Relaxed structures from a DFT study of interstitial Ta at the perfect screw dislocation in Si (Fd-3m)

They can include metastable forms and reference structures, such as a clean host or a free molecule. Learned potentials proposed many of the starting structures, and made any amorphous part.

The defect in the dipole's cell (Si576Ta, charge +1), relaxed in r2SCAN:
577
Lattice="20.3435 -18.8596 1.9249 19.8426 18.8596 -1.9245 0 0 15.3992" pbc="T T T"
Si 28.883 9.826 -0.945
Si 13.286 8.954 -0.692
Si 26.648 9.084 -0.727
Si 13.279 6.601 -0.626
Si 15.506 9.758 -0.557
Si 24.407 13.015 -0.574
Si 17.761 5.875 -0.459
Si 24.426 5.931 -0.52
Si 19.97 9.04 -0.491
Si 22.19 9.848 -0.531
Si 15.512 12.112 -0.531
Si 22.185 12.206 -0.483
Si 24.417 3.577 -0.365
Si 19.978 6.683 -0.445
Si 17.725 12.927 -0.448
Si 22.215 2.765 -0.278
Si 17.791 3.521 -0.315
Si 17.709 15.283 -0.319
Si 19.917 16.103 -0.294
Si 15.743 0.363 -0.024
Si 22.276 0.413 -0.042
Si 39.075 0.389 0.006
Si 19.854 18.454 -0.044
Si 13.576 -0.452 0.052
Si 5.593 0.441 0.079
Si 28.772 0.539 0.29
Si 24.637 -3.512 0.401
Si 13.507 -2.811 0.361
Si 5.486 2.785 0.355
Si 34.525 3.48 0.382
Si 26.859 -2.709 0.547
Si 32.31 2.658 0.513
Si 11.321 -3.699 0.645
Si 7.718 3.506 0.606
Si 11.307 -6.018 0.719
Si 7.709 5.88 0.702
Si 29.145 -6.683 0.839
Si 30.006 6.688 0.862
Si 30.018 9.044 0.929
Si 9.052 -6.676 1.048
Si 9.924 6.646 1.05
Si 9.924 9.008 0.97
Si 31.37 -5.938 1.17
Si 27.756 6.015 1.178
Si 12.161 9.745 1.189
Si 25.537 9.863 1.242
Si 31.376 -3.575 1.253
Si 27.734 3.695 1.268
Si 14.408 5.841 1.348
Si 25.541 12.225 1.301
Si 6.761 -2.662 1.379
Si 12.204 2.676 1.351
Si 16.631 6.641 1.441
Si 23.317 6.712 1.417
Si 16.625 8.997 1.389
Si 23.313 9.069 1.378
Si 18.844 9.804 1.434
Si 14.387 12.883 1.38
Si 4.541 -3.482 1.5
Si 33.594 -2.814 1.52
Si 25.556 2.796 1.55
Si 14.425 3.484 1.495
Si 21.099 5.904 1.49
Si 18.838 12.16 1.475
Si 21.054 12.969 1.466
Si 10.287 -0.548 1.603
Si 18.911 2.735 1.648
Si 21.118 3.548 1.634
Si 21.026 15.322 1.606
Si 33.531 -0.468 1.831
Si 23.34 -0.382 1.933
Si 2.199 0.417 1.907
Si 12.407 0.353 1.885
Si 18.998 0.386 1.921
Si 25.504 0.437 1.871
Si 35.735 0.362 1.913
Si 16.79 -0.431 1.964
Si 6.672 -0.338 2.028
Si 19.152 -16.12 2.169
Si 21.365 -15.305 2.194
Si 21.279 -3.541 2.213
Si 16.836 -2.784 2.191
Si 21.346 -12.951 2.329
Si 19.089 -6.699 2.339
Si 14.623 -3.587 2.292
Si 23.489 -2.725 2.262
Si 35.663 2.706 2.253
Si 4.362 3.574 2.28
Si 16.883 -12.216 2.37
Si 23.565 -12.15 2.406
Si 16.875 -9.858 2.422
Si 23.563 -9.793 2.439
Si 19.097 -9.056 2.38
Si 14.634 -5.941 2.421
Si 21.307 -5.894 2.35
Si 14.659 -13.018 2.462
Si 25.787 -6.636 2.514
Si 10.155 -2.771 2.512
Si 31.158 3.49 2.548
Si 12.413 -9.084 2.624
Si 25.783 -8.99 2.577
Si 12.418 -6.736 2.631
Si 28.035 -3.511 2.58
Si 28.023 -5.876 2.7
Si 8.811 2.866 2.655
Si 31.155 5.857 2.7
Si 28.797 0.572 2.779
Si 8.709 0.561 2.931
Si 28.89 9.842 2.907
Si 7.932 -5.86 3.039
Si 11.057 5.846 3.044
Si 32.512 -6.767 3.102
Si 28.915 2.875 3.085
Si 26.657 9.093 3.144
Si 7.945 -3.492 3.156
Si 30.26 -2.823 3.167
Si 11.06 3.48 3.184
Si 13.281 6.63 3.232
Si 26.652 6.742 3.155
Si 13.275 8.992 3.167
Si 24.439 5.936 3.337
Si 15.502 9.773 3.298
Si 22.188 9.841 3.317
Si 15.497 12.128 3.327
Si 24.406 13.002 3.268
Si 34.732 -3.628 3.419
Si 17.755 5.867 3.391
Si 19.973 6.677 3.402
Si 19.968 9.033 3.357
Si 22.185 12.198 3.365
Si 17.714 12.936 3.408
Si 36.932 -2.796 3.546
Si 3.392 -2.717 3.484
Si 15.562 2.696 3.478
Si 17.776 3.511 3.533
Si 24.457 3.58 3.477
Si 17.69 15.292 3.542
Si 22.249 2.768 3.576
Si 19.901 16.106 3.566
Si 26.786 -0.332 3.738
Si 3.237 -0.378 3.825
Si 36.889 -0.444 3.787
Si 15.61 0.355 3.835
Si 39.091 0.383 3.839
Si 19.824 18.455 3.84
Si 13.384 -0.459 3.934
Si 20.128 -0.399 3.876
Si 5.403 0.437 3.901
Si 22.326 0.42 3.861
Si 32.512 0.359 3.851
Si 30.403 -0.598 3.977
Si 22.496 -16.093 4.092
Si 18.037 -15.341 4.131
Si 17.96 -3.566 4.13
Si 20.173 -2.751 4.112
Si 24.643 -3.487 4.244
Si 13.492 -2.802 4.21
Si 5.469 2.795 4.208
Si 34.526 3.491 4.237
Si 18.01 -12.985 4.273
Si 24.686 -12.932 4.333
Si 20.23 -12.177 4.264
Si 20.222 -9.82 4.307
Si 22.444 -9.016 4.35
Si 15.759 -6.722 4.333
Si 22.44 -6.657 4.299
Si 17.978 -5.921 4.259
Si 13.541 -12.234 4.433
Si 15.76 -9.078 4.364
Si 24.663 -5.85 4.394
Si 26.862 -2.664 4.36
Si 32.303 2.694 4.38
Si 26.909 -12.154 4.505
Si 13.541 -9.881 4.501
Si 26.908 -9.799 4.519
Si 11.26 -3.522 4.459
Si 7.655 3.683 4.494
Si 11.266 -5.895 4.556
Si 7.667 6.002 4.569
Si 29.143 -6.694 4.691
Si 30.024 6.667 4.692
Si 29.136 -9.051 4.765
Si 9.926 9.021 4.821
Si 30.023 9.027 4.766
Si 9.05 -6.657 4.905
Si 9.92 6.663 4.895
Si 31.396 -6.037 5.006
Si 27.801 5.922 5.023
Si 31.404 -3.721 5.067
Si 27.813 3.564 5.106
Si 12.154 9.774 5.067
Si 25.528 9.877 5.093
Si 6.771 -2.694 5.2
Si 12.213 2.647 5.229
Si 14.407 5.829 5.195
Si 16.625 8.996 5.237
Si 23.31 9.071 5.228
Si 25.53 12.23 5.158
Si 14.377 12.902 5.248
Si 4.55 -3.501 5.339
Si 33.604 -2.875 5.342
Si 14.432 3.467 5.349
Si 21.095 5.908 5.336
Si 16.629 6.638 5.292
Si 23.311 6.714 5.262
Si 18.847 9.803 5.282
Si 18.842 12.16 5.32
Si 21.061 12.971 5.313
Si 25.601 2.795 5.397
Si 21.038 15.328 5.45
Si 8.69 0.531 5.452
Si 18.907 2.736 5.489
Si 21.117 3.553 5.471
Si 33.702 -0.54 5.637
Si 6.571 -0.371 5.733
Si 18.979 0.385 5.739
Si 25.779 0.459 5.726
Si 16.787 -0.434 5.762
Si 23.529 -0.361 5.792
Si 2.19 0.414 5.811
Si 35.834 0.356 5.771
Si 12.303 0.323 5.879
Si 19.18 -16.126 6.01
Si 21.387 -15.313 6.039
Si 16.83 -2.783 6.029
Si 14.618 -3.591 6.136
Si 21.307 -3.522 6.068
Si 23.529 -2.705 6.123
Si 35.709 2.702 6.073
Si 4.355 3.573 6.14
Si 21.355 -12.957 6.177
Si 16.888 -12.207 6.221
Si 19.104 -9.045 6.233
Si 19.1 -6.688 6.193
Si 21.322 -5.879 6.203
Si 14.667 -13.01 6.318
Si 23.573 -12.154 6.256
Si 16.882 -9.849 6.274
Si 23.565 -9.798 6.289
Si 14.635 -5.945 6.261
Si 12.41 -9.08 6.443
Si 25.791 -9.017 6.421
Si 12.411 -6.725 6.432
Si 25.786 -6.654 6.357
Si 28.004 -3.502 6.399
Si 30.326 -0.593 6.414
Si 8.82 2.753 6.361
Si 31.153 3.52 6.408
Si 28.007 -5.869 6.541
Si 10.164 -2.881 6.506
Si 31.157 5.876 6.556
Si 28.888 9.82 6.746
Si 10.268 -0.576 6.782
Si 7.916 -5.857 6.897
Si 30.244 -2.868 6.889
Si 11.04 5.843 6.886
Si 32.495 -6.729 7
Si 7.916 -3.493 7.035
Si 28.947 2.832 7.022
Si 11.028 3.475 7.006
Si 26.651 6.728 6.964
Si 13.281 8.962 7.006
Si 26.655 9.077 6.972
Si 13.277 6.607 7.074
Si 15.501 9.767 7.146
Si 24.41 13.012 7.127
Si 17.762 5.875 7.241
Si 24.435 5.933 7.174
Si 19.972 9.039 7.209
Si 22.192 9.846 7.168
Si 15.503 12.124 7.173
Si 22.188 12.204 7.217
Si 34.699 -3.605 7.294
Si 3.413 -2.719 7.325
Si 15.581 2.703 7.335
Si 24.448 3.579 7.303
Si 19.979 6.683 7.253
Si 17.72 12.929 7.253
Si 36.906 -2.79 7.412
Si 32.324 0.297 7.403
Si 22.24 2.768 7.409
Si 17.79 3.521 7.383
Si 17.699 15.284 7.38
Si 19.909 16.104 7.406
Si 22.308 0.416 7.643
Si 13.573 -0.453 7.75
Si 3.37 -0.376 7.68
Si 20.097 -0.402 7.691
Si 36.847 -0.442 7.698
Si 15.739 0.362 7.673
Si 39.042 0.384 7.718
Si 19.848 18.455 7.654
Si 26.858 -0.301 7.789
Si 5.595 0.442 7.781
Si 29.046 0.653 7.887
Si 22.486 -16.092 7.96
Si 18.066 -15.338 7.964
Si 17.95 -3.561 7.974
Si 20.162 -2.751 7.952
Si 32.416 2.537 8.045
Si 34.573 3.453 8.041
Si 18.018 -12.984 8.117
Si 20.235 -12.175 8.11
Si 22.45 -6.651 8.15
Si 17.971 -5.916 8.106
Si 24.68 -3.478 8.102
Si 13.506 -2.811 8.06
Si 5.485 2.786 8.057
Si 24.687 -12.931 8.194
Si 20.228 -9.818 8.155
Si 15.758 -9.073 8.214
Si 22.45 -9.011 8.198
Si 15.752 -6.717 8.183
Si 24.677 -5.844 8.243
Si 13.537 -12.21 8.279
Si 13.532 -9.85 8.347
Si 11.32 -3.7 8.344
Si 26.912 -2.661 8.251
Si 7.717 3.508 8.307
Si 26.903 -12.131 8.404
Si 26.906 -9.78 8.396
Si 11.307 -6.018 8.418
Si 7.709 5.882 8.402
Si 29.138 -6.672 8.534
Si 30 6.678 8.535
Si 29.141 -9.037 8.616
Si 30.017 9.039 8.626
Si 9.055 -6.681 8.746
Si 9.924 6.65 8.749
Si 9.923 9.015 8.668
Si 31.345 -5.888 8.872
Si 27.746 3.666 8.931
Si 27.755 5.993 8.879
Si 12.158 9.762 8.883
Si 25.542 9.854 8.942
Si 31.314 -3.503 8.961
Si 12.204 2.676 9.05
Si 14.409 5.84 9.044
Si 25.543 12.218 9.002
Si 6.762 -2.662 9.079
Si 16.63 6.643 9.14
Si 23.319 6.71 9.11
Si 16.625 8.999 9.087
Si 23.315 9.067 9.076
Si 18.845 9.805 9.132
Si 14.372 12.92 9.074
Si 4.544 -3.485 9.2
Si 33.54 -2.785 9.197
Si 25.557 2.806 9.238
Si 14.425 3.483 9.193
Si 21.101 5.904 9.185
Si 18.838 12.16 9.172
Si 21.055 12.968 9.164
Si 10.287 -0.549 9.303
Si 18.915 2.734 9.341
Si 21.125 3.548 9.319
Si 21.028 15.321 9.301
Si 33.38 -0.436 9.458
Si 25.537 0.45 9.545
Si 23.365 -0.38 9.621
Si 2.195 0.417 9.605
Si 12.407 0.353 9.584
Si 18.995 0.384 9.606
Si 35.632 0.368 9.616
Si 16.787 -0.432 9.656
Si 6.676 -0.338 9.727
Ta 31.018 1.149 9.827
Si 19.152 -16.123 9.876
Si 21.364 -15.307 9.9
Si 21.284 -3.538 9.909
Si 16.835 -2.785 9.886
Si 21.345 -12.952 10.03
Si 19.091 -6.7 10.037
Si 21.31 -5.893 10.049
Si 14.622 -3.588 9.99
Si 23.497 -2.723 9.956
Si 35.642 2.708 9.956
Si 4.36 3.574 9.982
Si 14.656 -13.039 10.145
Si 16.88 -12.225 10.067
Si 23.564 -12.149 10.106
Si 16.874 -9.865 10.12
Si 23.564 -9.79 10.139
Si 19.097 -9.058 10.079
Si 14.633 -5.943 10.119
Si 25.791 -6.628 10.215
Si 10.155 -2.772 10.212
Si 12.412 -9.087 10.32
Si 25.785 -8.985 10.277
Si 12.417 -6.739 10.33
Si 28.033 -3.502 10.29
Si 28.029 -5.871 10.406
Si 8.813 2.867 10.354
Si 30.967 3.582 10.425
Si 31.137 5.919 10.409
Si 8.711 0.561 10.631
Si 28.886 9.836 10.605
Si 7.933 -5.863 10.737
Si 11.058 5.847 10.741
Si 32.502 -6.743 10.792
Si 28.732 0.516 10.766
Si 26.657 9.079 10.847
Si 7.946 -3.495 10.855
Si 28.784 2.906 10.885
Si 11.061 3.481 10.883
Si 13.283 6.63 10.926
Si 26.651 6.722 10.858
Si 13.277 8.992 10.856
Si 30.234 -2.785 10.953
Si 24.43 5.937 11.036
Si 15.501 9.783 10.991
Si 22.189 9.839 11.015
Si 15.494 12.142 11.015
Si 24.407 13.001 10.965
Si 34.704 -3.577 11.11
Si 17.756 5.865 11.087
Si 19.974 6.676 11.099
Si 19.969 9.033 11.055
Si 22.186 12.196 11.063
Si 17.714 12.94 11.101
Si 36.919 -2.786 11.24
Si 3.394 -2.717 11.181
Si 15.565 2.696 11.175
Si 17.78 3.51 11.227
Si 24.444 3.583 11.166
Si 17.693 15.296 11.23
Si 22.238 2.768 11.267
Si 19.904 16.108 11.258
Si 3.241 -0.377 11.518
Si 26.68 -0.388 11.477
Si 36.86 -0.434 11.466
Si 15.611 0.354 11.531
Si 22.301 0.418 11.531
Si 39.071 0.386 11.524
Si 19.828 18.457 11.52
Si 13.384 -0.46 11.631
Si 20.109 -0.403 11.558
Si 5.406 0.437 11.597
Si 32.489 0.367 11.716
Si 22.493 -16.093 11.797
Si 18.023 -15.348 11.837
Si 17.953 -3.57 11.826
Si 20.166 -2.755 11.805
Si 24.621 -3.5 11.949
Si 13.492 -2.803 11.909
Si 5.472 2.795 11.907
Si 34.485 3.494 11.928
Si 18.001 -12.991 11.973
Si 24.685 -12.932 12.033
Si 20.223 -12.183 11.964
Si 20.217 -9.826 12.007
Si 22.44 -9.022 12.049
Si 15.754 -6.728 12.031
Si 22.433 -6.664 12
Si 17.974 -5.926 11.956
Si 30.34 -0.625 12
Si 13.549 -12.247 12.123
Si 15.755 -9.086 12.062
Si 24.656 -5.86 12.097
Si 26.846 -2.705 12.081
Si 26.909 -12.153 12.205
Si 13.534 -9.889 12.198
Si 26.909 -9.798 12.218
Si 11.259 -3.524 12.159
Si 32.248 2.701 12.183
Si 7.657 3.683 12.193
Si 11.265 -5.898 12.255
Si 7.668 6.001 12.267
Si 29.148 -6.694 12.394
Si 29.998 6.67 12.413
Si 29.139 -9.052 12.466
Si 9.929 9.017 12.521
Si 30.009 9.032 12.475
Si 9.048 -6.661 12.605
Si 9.921 6.66 12.594
Si 31.402 -6.04 12.715
Si 27.779 5.896 12.743
Si 31.42 -3.722 12.794
Si 12.162 9.758 12.762
Si 25.526 9.877 12.791
Si 6.772 -2.694 12.898
Si 12.215 2.647 12.927
Si 27.718 3.522 12.914
Si 14.409 5.829 12.891
Si 16.626 8.997 12.929
Si 23.308 9.071 12.928
Si 25.528 12.231 12.856
Si 14.386 12.901 12.946
Si 4.55 -3.502 13.036
Si 14.435 3.467 13.046
Si 21.092 5.907 13.036
Si 16.631 6.638 12.987
Si 23.307 6.714 12.964
Si 18.847 9.804 12.978
Si 18.842 12.161 13.016
Si 21.061 12.972 13.01
Si 33.607 -2.848 13.066
Si 25.515 2.778 13.119
Si 21.039 15.328 13.145
Si 8.692 0.531 13.152
Si 18.904 2.735 13.188
Si 21.113 3.552 13.17
Si 6.571 -0.371 13.431
Si 18.975 0.383 13.433
Si 25.644 0.435 13.418
Si 33.726 -0.506 13.456
Si 16.784 -0.435 13.459
Si 23.432 -0.384 13.479
Si 2.193 0.416 13.499
Si 35.861 0.373 13.464
Si 12.306 0.323 13.578
Si 19.162 -16.125 13.719
Si 21.375 -15.314 13.743
Si 16.827 -2.786 13.727
Si 14.616 -3.595 13.835
Si 21.281 -3.537 13.767
Si 23.494 -2.725 13.822
Si 35.655 2.71 13.788
Si 4.357 3.573 13.837
Si 21.35 -12.959 13.877
Si 16.878 -12.215 13.922
Si 19.095 -9.054 13.932
Si 19.089 -6.698 13.892
Si 21.308 -5.892 13.902
Si 14.651 -13.011 14.024
Si 23.57 -12.157 13.955
Si 16.872 -9.857 13.974
Si 23.563 -9.801 13.988
Si 14.631 -5.95 13.96
Si 12.403 -9.09 14.145
Si 25.791 -9.021 14.121
Si 12.407 -6.731 14.131
Si 25.784 -6.658 14.059
Si 28.009 -3.512 14.119
Si 8.822 2.753 14.06
Si 28.012 -5.88 14.247
Si 10.165 -2.881 14.205
Si 31.072 3.508 14.179
Si 31.125 5.874 14.274
Si 10.27 -0.576 14.481
Si 30.42 -0.588 14.464
Si 7.915 -5.857 14.596
Si 30.264 -2.908 14.634
Si 11.041 5.84 14.585
Si 32.512 -6.752 14.694
Si 7.915 -3.493 14.734
Si 11.03 3.474 14.705
Si 26.638 6.735 14.671
Si 28.882 2.761 14.804
Si 34.724 -3.605 14.998
Si 3.413 -2.718 15.021
Si 15.582 2.704 15.035
Si 36.929 -2.787 15.106
Si 32.445 0.329 15.304
Si 3.367 -0.375 15.375
Si 20.075 -0.406 15.396
Si 26.658 -0.384 15.433
Si 36.894 -0.437 15.382
Si 22.487 -16.091 15.657
Si 18.03 -15.337 15.671
Si 17.941 -3.566 15.675
Si 20.152 -2.756 15.655
Si 18.01 -12.984 15.82
Si 20.23 -12.18 15.809
Si 22.434 -6.667 15.849
Si 17.965 -5.922 15.806
Si 24.687 -12.932 15.892
Si 20.22 -9.825 15.854
Si 15.75 -9.081 15.915
Si 22.441 -9.023 15.897
Si 15.745 -6.724 15.883
Si 24.657 -5.87 15.943
Si 13.519 -12.225 15.99
Si 13.521 -9.861 16.05
Si 26.903 -12.134 16.103
Si 26.906 -9.784 16.096
Si 29.143 -9.045 16.316
